## pristine wurtzite ZnO(10$\bar{1}$0), reaction Zn(SCH3)2* + 2 H* (on O) → Zn vacancy holding 2 H + Zn(SCH3)2(g) at a top Zn atom (originally bonded to 3 O), A = 1.34 nm² per surface cell
ωB97M-V//r2SCAN+rVV10 results
remark: not checked against measurements; a state may be metastable
energy cost of releasing the etch product from the surface into the gas phase: 3.63 eV